First-principles data

Compound & Space group & System & Functional & Remark & Result \\
\hline
Sm2Ti2O5S2 & I4/mmm & O vacancy, site 8g at 0 0.5 0.1, in the growth that favours it most & r²SCAN with HSE06 band edges & further charges may be stable & midgap formation energy 0.23 eV \\
Zn$_2$CaSb$_2$ & P$\bar{3}$m1, #164 & point defect Sb$_{\mathrm{Zn}}$, in the growth regime where the defect forms most readily & r²SCAN+rVV10 with HSE06 band edges & further charges may be stable & midgap formation energy 2.00 eV \\
Ga$_2$Pt$_2$Ba (100) surface & P2$_1$/c, #14 & Ga termination above Pt and Ba & DFT-r2SCAN & - & shift of the outer Ga atoms toward the vacuum, relative to the slab midplane 0.14 Å \\
Ca2Mg2GeSi & P4mm & La on Ca's site, site 1a at 0 0 0, in the growth that favours it most & r²SCAN with HSE06 band edges & - & formation energy E$_f$ of the defect with charge +1 for a Fermi level at the top of the valence band -0.07 eV; formation energy E$_f$ of the defect with charge 0 for a Fermi level at the top of the valence band 0.41 eV \\
SrBi$_6$O$_{20}$P$_4$ & P$\bar{1}$, #2 & - & DFT-r2SCAN & - & calculated smallest same-k valence-to-conduction gap with SOC 3.68 eV \\
β-MoB2 & R-3m & (0001) surface, ending in 2 B over Mo and, on the other side, ending in Mo over B & DFT-r2SCAN & - & mean surface excess energy per unit area 3.36 J m⁻²; half the trace of the mean surface stress tensor (tensile positive) 7.1 N/m \\
ScRbO$_2$ (0001) surface & R$\bar{3}$m, #166 & half a plane of Rb termination above O, from the bulk band edges & DFT-r2SCAN & The ionisation energy lies outside the usual range, so it may be wrong & E$_{vac}$ − E$_{CBM}$ -2.60 eV \\
Mg$_2$BaP$_2$ (10$\bar{1}$0) surface & P$\bar{3}$m1, #164 & half a plane of Ba termination above MgP, from the bulk band edges & r²SCAN+rVV10 & - & ionization potential (IP) 3.00 eV \\
diamond cubic Si & Fd$\bar{3}$m, #227 & Pd$_{\mathrm{Si}}$–H$_{\mathrm{i}}$ pair & DFT-HSE06 & - & E$_b$ (p-type limit, E$_F$ = E$_v$, energy released on pairing) 0.83 eV; E$_b$ (E$_F$ = E$_v$ + E$_g$/2, energy released on pairing) 1.36 eV; E$_b$ (n-type limit, E$_F$ = E$_c$, energy released on pairing) 1.29 eV; E$_b$ (neutral defects, energy released on pairing) 1.73 eV \\
CaF$_2$ & Fm$\bar{3}$m, #225 & point defect Y$_{\mathrm{Ca}}$ & PBE0 & - & metastable charge-state transition level (1+/0) referenced to the VBM 9.28 eV \\
RuLiF$_6$ (0001) surface & R$\bar{3}$, #148 & half a plane of Li termination above 3 F & DFT-r2SCAN & - & surface energy γ 0.26 J m⁻² \\
Mg$_3$Se$_2$S (13$\bar{3}$) surface & Cc, #9 & Mg$_3$Se$_2$S termination above Mg$_3$Se$_2$S, from the bulk band edges & r²SCAN+rVV10 & - & E$_{vac}$ − E$_{CBM}$ 3.06 eV \\